Simulation summary

At the r2SCAN level, an In atom (bonded to 4 O; 3.23 Å from the defect) at an O vacancy (charge +2; the missing O was bonded to 4 Zn; nearest metals Zn at 2.1 Å, Zn at 2.4 Å, Zn at 2.5 Å, Zn at 3.1 Å and Zn at 3.2 Å) in amorphous indium-zinc oxide (1:5 In:Zn) (remark: such values missed their lab check, which had only other elements; a learned potential made the glass; includes a lasting rearrangement of the glass; the sign means little, as η is near 1) shows a ¹¹⁵In quadrupolar coupling constant C_Q of -168 MHz and an asymmetry ηQ of the quadrupole coupling tensor of 0.93. At the HSE06 on r2SCAN geometries level, an In atom (bonded to 4 O; 3.99 Å from the defect) at interstitial H (charge +1; as a hydroxyl; nearest metals Ga at 2.5 Å, In at 2.7 Å, Zn at 2.8 Å, Ga at 3.1 Å and In at 3.1 Å) in amorphous 3:2:1 indium-gallium-zinc oxide (remark: such values missed their lab check, which had only other elements; a learned potential made the glass; includes a lasting rearrangement of the glass) shows a ¹¹⁵In quadrupolar coupling constant C_Q of -148 MHz. At the HSE06 on r2SCAN geometries level, an In atom (with a share of the trapped electrons; neighbours O at 2.12, 2.19, 2.21, 2.27 and 2.34 Å; nearest metal In at 2.93 Å; 2.08 Å from the defect) at an O vacancy (charge 0; the missing O was bonded to 3 In and 1 Zn; nearest metals In at 2.0 Å, In at 2.1 Å, Zn at 2.5 Å, In at 2.7 Å and Zn at 2.9 Å) in amorphous 3:1:1 indium-gallium-zinc oxide (remark: such values missed their lab check, which had only other elements; a learned potential made the glass; it may ionize in a larger cell) shows a ¹¹⁵In quadrupolar coupling constant C_Q of -154 MHz and an asymmetry ηQ of the quadrupole coupling tensor of 0.11. According to LAK on r2SCAN geometries, an In atom (bonded to 6 O and 1 H; to 6 O without the defect; 1.97 Å from the defect) at interstitial H (charge -1; as H on metal; nearest metals In at 1.9 Å, In at 2.0 Å, Ga at 3.0 Å, Ga at 3.2 Å and In at 3.4 Å) in amorphous 2:3:1 indium-gallium-zinc oxide (remark: such values missed their lab check, which had only other elements; a learned potential made the glass; the structure isn't a minimum in HSE06; usually not the lowest form at this charge) has a ¹¹⁵In quadrupolar coupling constant C_Q of -287 MHz.